DFT results

A W dopant on a Zn site in ZnTe (zinc telluride) (on 1 of 16 sublattice sites) was studied in DFT-HSE06, where its theoretical energy gap between occupied and unoccupied states equals 1.248 eV.
Within DFT-HSE06, a (110)-oriented cubic RuRhZnSn surface (F$\bar{4}$3m) (6.5 Å thin film) is found to have a N(E) within ~0.2 eV of E$_F$ of 0.371 states/eV per atom.
Within r2SCAN+rVV10, the (11-20) surface of FePt2Ni2 (R3m) (5.3 Å film) (remark: doubtful: it includes the strain energy of another functional's geometry) is found to have a surface energy per unit area of 2.46 J m-2.
monoclinic Hf$_6$ZrC$_3$N$_4$ (C2/m) was studied in DFT-PBEsol, where its N(E) within ~0.4 eV of E$_F$ equals 0.207 states/eV per atom.
Within DFT-PBEsol, a Mn dopant on a Co site in orthorhombic TaRuCoPt (Pmmm) (on 1 of 8 sublattice sites) is found to have a ΔE$_{sub}$ of 0.25 eV.
tetragonal Li$_2$BrI (I$\bar{4}$2d) was studied in DFT (LDA) (remark: doubtful: it includes the strain energy of another functional's geometry), where its heat of formation equals -1.63 eV atom⁻¹.
a (001)-oriented monoclinic Ca$_2$W$_2$N$_5$ surface (C2/m) (22.8 Å thin film) was studied in DFT-r2SCAN, where its N(E) within ~0.2 eV of E$_F$ equals 0.250 states/eV per atom.
A Li dopant on a Pd site in tetragonal Y$_2$Pd$_2$In (P4/mbm) (on 1 of 12 sublattice sites) was studied in optPBE-vdW (remark: doubtful: it includes the strain energy of another functional's geometry), where its ΔE$_{sub}$ equals 1.68 eV.
A vanadium dopant on a Ti site in α-titanium sesquioxide (on 1 of 16 sublattice sites) was studied in DFT-r2SCAN, where its ΔE$_{sub}$ equals 0.96 eV.
Within DFT-PBEsol, In substituting for Ge (site 1 of 4) in Ge3C2 (I-4m2) (16.7% In) is found to have a N(E) within ~0.4 eV of E$_F$ of 0.161 states/eV per atom.
a (11$\bar{2}$0)-oriented rhombohedral In$_4$GaAsSb$_4$ surface (R3m) (6.7 Å thin film) was studied in HSEsol (remark: doubtful: this k-mesh is coarse for a metal), where its valence band maximum below the vacuum level equals 5.04 eV.
Within DFT-PBEsol, rhombohedral ScAl$_3$Te$_6$ (R3) is found to have an average volume per atom of 27.0 Å³ per atom.
A Zn dopant on an Al site in hexagonal Sc$_2$AlN (P6$_3$/mmc) (on 1 of 8 sublattice sites) was studied in TASK, where its N(E) within ~0.4 eV of E$_F$ equals 0.461 states/eV per atom.
a (100)-oriented orthorhombic CsLi$_2$Sb surface (Pmmn) (9.5 Å thin film) was studied in DFT (LDA), where its electron affinity χ equals 2.06 eV.
Within DFT-r2SCAN, a (10$\bar{1}$0)-oriented trigonal Pb$_3$Se$_2$Te surface (P$\bar{3}$m1) (11.4 Å thin film) is found to have an electron affinity χ of 3.90 eV.
rhombohedral BaCu$_4$As$_2$ (R$\bar{3}$m) was studied in MS-PBEl (remark: doubtful: it includes the strain energy of another functional's geometry), where its heat of formation equals -0.36 eV atom⁻¹.
monoclinic Cs$_2$AsP$_2$ (C2/m) was studied in DFT-HSE06, where its theoretical band gap equals 1.29 eV.
Within HISS, a (010)-oriented monoclinic PbSnS$_2$ surface (C2/m) (10.3 Å thin film) is found to have a theoretical lowest direct band-gap energy E$_{dir}$ of 0.211 eV.
A N dopant on a Se site (site 1 of 2) in 4Hb-tantalum diselenide (on 1 of 24 sublattice sites) was studied in DFT-HSE06 (remark: doubtful: it includes the strain energy of another functional's geometry), where its ΔE$_{sub}$ equals 0.30 eV.
Within DFT-HSE06, a neutral missing vanadium atom in tetragonal TaVRh$_6$ (P4/mmm) (32 atoms per supercell) is found to have a N(E) within ~0.4 eV of E$_F$ of 0.496 states/eV per atom.
Within DFT-PBEsol, orthorhombic VRu$_3$ (Cmcm) is found to have an average volume per atom of 13.2 Å³ per atom.
Within rVV10, a 2D sheet of monoclinic Ga$_2$TeS (C2/m) (2 ML) is found to have a CBM effective mass of 0.16 m_e.
Within DFT (LDA), rhombohedral Co$_{25}$Pb$_2$ (R$\bar{3}$m) (far configuration) is found to have a N(E) within ~0.4 eV of E$_F$ of 1.247 states/eV per atom, a spin polarisation near the Fermi level of -56.62 % and a max. atomic spin moment m$_s$ of 1.591 μ_B.
Within DFT-r2SCAN, Pd5SnSi (P4/mmm) is found to have a N(E) within ~0.4 eV of E$_F$ of 0.197 states/eV per atom.
A Ni dopant on an Al site in tetragonal Al$_2$SiS (I$\bar{4}$2d) (on 1 of 32 sublattice sites) was studied in DFT-HSE06, where its theoretical largest spacing between adjacent energy levels near the Fermi level equals 1.581 eV, its theoretical energy gap between occupied and unoccupied states equals 1.581 eV, its net spin magnetic moment per cell equals 1 μ_B and its max. atomic spin moment m$_s$ equals 0.900 μ_B.
Within r2SCAN+rVV10, a neutral missing Ni atom (next to 3 Sc and 6 Sn) in hexagonal ScNiSn (P$\bar{6}$2m) (27 atoms per supercell) is found to have a N(E) within ~0.4 eV of E$_F$ of 0.425 states/eV per atom.
monoclinic BaSrSn$_3$O$_8$ (Cm) was studied in PBEsol+D3, where its heat of formation equals -2.32 eV atom⁻¹.
Within DFT-PBEsol, tetragonal TaNi$_4$P$_2$ (P4$_2$/mnm) is found to have a bulk modulus of 243 GPa.
Within MS-B86bl, monoclinic Cr$_2$AlInSe$_6$ (Cm) (remark: doubtful: it includes the strain energy of another functional's geometry) is found to have a ΔH$_{mix}$ relative to CrAlSe$_3$ (Cmc21) and CrInSe$_3$ (Cmc21) of 8.425 meV atom⁻¹.
The (100) surface of LaPdGa2Si (Imm2) (12.5 Å film) was studied in optB88-vdW, where its work function equals 4.05 eV.
A neutral interstitial H atom in tetragonal Fe$_2$TlS$_2$ (I4/mmm) (25 atoms per supercell) was studied in DFT-HSE06, where its N(E) within ~0.4 eV of E$_F$ equals 0.291 states/eV per atom.
Within PET-MAD-S 1.6 (machine-learned potential), Ba substituting for Fr in Fr2Pd3Te4 (Fmmm) (1 in 8) is found to have a ΔE$_{sub}$ of -0.98 eV.